Simulation summary

We ran HSE06 hybrid DFT on the Bi-Pt pair (Bi_Si–Pt_Si) in silicon (charge 0, spin 1/2, about Cs symmetry, nucleus: Si with 4 Si at 2.35 to 2.36 Å, 3.47 Å from the atom with the most spin) (remark: the ground state is unsure; the isotropic part lacks core polarization) and found that its isotropic ²⁹Si hyperfine coupling a is -21.7 MHz and its axial ²⁹Si hyperfine coupling b (A∥ = a + 2b) is -3.13 MHz.